First-principles data

A vacant Ba site in tetragonal BaTiO3 (Δμ at the growth limit of lowest defect ΔH_f) was studied in r2SCAN with HSE06 band edges (remark: By its imaginary polar vibration the perfect crystal would distort at 0 K, and these numbers are for the undistorted form), where its formation energy with Fermi level in mid gap equals 1.46 eV.
Within r2SCAN with HSE06 band edges, antisite Ag on the Ga sublattice in monoclinic Ag2Ga2SeS3 in No. 5 (remark: further charges may be stable) is found to have a unpaired electrons (charge 0) of 0.00, a unpaired electrons (charge -1) of 1 and a unpaired electrons (charge -2) of 0.00.